Simulation summary

- amorphous phase of InGaZnO4 (3 K/ps quench), O atom (bonded to 3 In and 1 Zn at 1.97 to 2.29 Å), defect-free quenched configuration #4: r²SCAN with semicore states (remark: such values missed their lab check; a learned potential made the glass) quadrupole coupling C_Q of ¹⁷O -1.56 MHz
- a-In-Ga-O (cation ratio In:Ga = 3:1), In atom (bonded to 5 O at 2.07 to 2.29 Å) (the lower in coupling of 2 such), defect-free quenched configuration #2: r²SCAN with semicore states (remark: such values missed their lab check, which had only other elements; a learned potential made the glass) quadrupole coupling C_Q of ¹¹⁵In -190 MHz
- adsorbate-free Ru(0001) against model SiOCH (methylated a-SiO2, 2.8 Si-bound CH3 and 1.4 OH per square nanometre), initial uptake of tricarbonyl(trimethylenemethane)ruthenium after the inhibitor 3-hexyne (100 Pa; a layer with a one-molecule gap in each cell wherever it stays), precursor partial pressure 10 Pa: transition-state theory on optB88-vdW//r²SCAN+rVV10 (no better than guessing on published processes) (remark: r2SCAN+rVV10 missed its lab check on sticking probabilities; first steps on ideal surfaces, not a film's selectivity; one patch of a glass that a learned potential made; the slab may have a lower form; this approach missed its lab check on selectivity; uptake on Ru(0001) is rough; uptake on SiOCH may be too low) log10 of the uptake rate on Ru(0001) over that on SiOCH (150 °C) -6.9
- gas-phase reaction AlEt3(NH3) → AlEt3 + NH3: a collision-limit estimate on CCSD(T)//PBE0-D3(BJ) (remark: not checked against measurements) log10 of an upper bound on the high-pressure rate constant in s⁻¹ (200 °C) 6.4, log10 of an upper bound on the high-pressure rate constant in s⁻¹ (300 °C) 8.3, log10 of an upper bound on the high-pressure rate constant in s⁻¹ (400 °C) 9.6
- a-SiO2 with a surface OH coverage of 4.1 per nm², MoO2Cl2 adsorbed on a full inhibitor layer of acetylacetone (enol) (bound by Hacac → C5H7O2* + H*; 0.7 per nm²), surface cell area 1.45 nm²: transition-state theory on HSE06-D3(BJ)//r²SCAN+rVV10 (remark: not checked against measurements; one patch of a glass that a learned potential made; the slab has a lower form; with estimated vibrations) Arrhenius activation energy of molecular desorption (400 °C) 0.93 eV, log10 of the rate constant of molecular desorption in s⁻¹ (250 °C) 7.4, log10 of the rate constant of molecular desorption in s⁻¹ (400 °C) 9.5, log10 of the rate constant of molecular desorption in s⁻¹ (550 °C) 10.7
- the reaction MoO2Br2* → MoO2Br* + Br* on Mo(110) precovered with 10.7 NH per nm², 1.12 nm² cell: harmonic transition-state theory on RPBE//rev-vdW-DF2 (remark: the layer rearranges into a higher form than its reference, and a lower one may exist; the barrier may be far too high, as the path may not begin at the reactant's lowest pose; the saddle has no imaginary mode on a rigid slab; may be too fast, as any rise to the separated fragments isn't counted) log10 of the forward rate constant in s⁻¹ (200 °C) -3.3, log10 of the forward rate constant in s⁻¹ (300 °C) -0.6, log10 of the forward rate constant in s⁻¹ (400 °C) 1.2
- amorphous InGaZnO_x (In/Ga/Zn molar ratio 1/3/6), O atom (bonded to 1 Ga and 2 Zn; 2.99 Å from the defect) at an O vacancy (charge 0; the missing O was bonded to 1 Ga and 3 Zn; nearest metals Ga at 1.6 Å, Zn at 1.6 Å, Zn at 1.9 Å, Zn at 2.5 Å and Zn at 3.3 Å): r²SCAN (remark: such values missed their lab check; a learned potential made the glass) quadrupole coupling C_Q of ¹⁷O 5.59 MHz, field-gradient asymmetry η 0.20
- single W adatom on one pseudomorphic layer of Nb grown on Ta(110): r²SCAN+rVV10 (remark: this method missed its lab check on metal adatoms; the added element's arrangement is assumed) adsorption energy from the free atom (negative if bound) -5.870 eV
- gas-phase reaction PH2Me → PH2 + Me: a collision-limit estimate on ωB97M(2)//PBE0-D3(BJ) (remark: not checked against measurements) log10 of an upper bound on the high-pressure rate constant in s⁻¹ (200 °C) -15.7, log10 of an upper bound on the high-pressure rate constant in s⁻¹ (300 °C) -9.9, log10 of an upper bound on the high-pressure rate constant in s⁻¹ (400 °C) -5.7
- Rh_1 on clean MgO(100): transition-state theory on HSE06//r²SCAN+rVV10 with r²SCAN+rVV10's prefactor (remark: the same calculation in r2SCAN+rVV10 missed its lab check on barriers) rate per path of hopping in the easiest direction (25 °C) 5.1e+09 s⁻¹, rate per path of hopping in the easiest direction (100 °C) 1.4e+10 s⁻¹
- NH2/Si(111):CH3, with each top-layer Si bonded to a single CH3, intact molecule, surface coverage 0.87 nm^-2: r²SCAN+rVV10 (remark: not checked against measurements; at best metastable, as a reacted form is lower in r2SCAN+rVV10; a bond of the surface opens) adsorption energy (negative if bound) -0.30 eV
- HfCl2(a) + H(a) → HfCl(a) + HCl(a) step on the Si termination of HfSi(210) (axis lengths b < c < a): harmonic transition-state theory on RPBE//rev-vdW-DF2 (remark: freeing the products takes more than this barrier; the saddle is mainly another motion than the bond's breaking; a reactant or product has no intact minimum) log10 of the forward rate constant in s⁻¹ (200 °C, per site at unit coverages) -13.1, log10 of the forward rate constant in s⁻¹ (300 °C, per site at unit coverages) -8.2, log10 of the forward rate constant in s⁻¹ (400 °C, per site at unit coverages) -4.8